Calculated properties

crystal, space group, functional, formation energy [eV/atom]
Bi2HgInAs2, #6, HSE06, 0.06
CdPb2SSe2, #44, r2SCAN, -0.66